Computed values

With r2SCAN, we obtain for the Ti-Cu-Sn compound Ti3Cu4Sn4 [I-42m] an ε∞ (r2SCAN) of 33.39. With r2SCAN, we obtain for a (0001)-oriented surface of μ-Fe6Ta7 (remark: on the Ta side of (0001), next to Ta) a dissociative adsorption barrier of gas-phase CH4 (r2SCAN) of 0.25 eV, a r2SCAN CH4* dissociation barrier of 0.42 eV, a r2SCAN saddle-point energy for CH4 dissociation of 0.25 eV and a r2SCAN final-state (FS) energy of CH4 split into neighbouring adsorbates of -0.95 eV. With r2SCAN+rVV10, we obtain for the Vac_Cu^{0} defect in Cu3SeTe3V [R3m] a M_tot(with vacancy) − M_tot(pristine) of 0.00 μB. With r2SCAN, we obtain for the strontium platinum phosphide SrPt4P6 [C2/c] a net magnetic moment μ of 0.00 μB per atom. Calculations on the scandium iridium molybdenum oxide Sc7IrMo8O32 [C2/m] with r2SCAN yield a net magnetic moment μ of 0.00 μB per atom. Calculations on Ce3CmO8 [Pm-3m] with r2SCAN yield a crystal density of 8.27 g/cm³, a formation energy ΔEcp relative to the most competing phases of 3 meV atom⁻¹ and an E_coh of 6.74 eV atom⁻¹. With r2SCAN, against HSE06's band edges, we obtain for the Ag_i defect in calcium ferrite-type Al2CaO4 [Pnma] a defect donor level below the conduction band edge of 1.23 eV, an acceptor ionisation energy (EA − EV) of 5.52 eV and a trap depth of the deepest defect level, relative to the nearest band edge of 1.83 eV. Calculations on a (101)-oriented surface of strontium zinc germanide Sr4Zn2Ge [Pnma] with r2SCAN yield a r2SCAN molecular adsorption energy of NH3 of -0.79 eV. Calculations on CCu2SiW3 [Fd-3m] with r2SCAN yield an atomic volume of 12.2 A^3/atom. Calculations on a (101)-oriented surface of cobalt nickel silicide CoNiSi4 [P4/mmm] with RPBE yield a ΔE_H (RPBE) of -0.11 eV, a DFT-RPBE OH adsorption energy of -0.28 eV and a RPBE adsorption energy difference ΔE_H − ΔE_OH of 0.17 eV. With r2SCAN+U, we obtain for Cr3VO6 [R-3] a ΔEf of -2.41 eV atom⁻¹. Calculations on a (111)-oriented surface of type-I clathrate Ba4Si20Zn3 with r2SCAN yield an E_surf of 0.87 J m⁻². Calculations on La7AcZr6N14 [R-3] with r2SCAN yield a net magnetic moment μ of 0.00 μB per atom. Calculations on Nb2CoAl3 [R-3m] with r2SCAN yield a bulk modulus B of 164 GPa. Calculations on CsLiWS4 [I-4] with HSE06+D3 yield a net magnetic moment μ of 0.00 μB per atom. Calculations on a (001)-oriented surface of titanium zinc tin nitride Ti9Zn6Sn2N6 [P-1] with r2SCAN (remark: on (001), next to Sn and Zn) yield a r2SCAN final-state (FS) energy of H2 split into neighbouring adsorbates of 0.13 eV.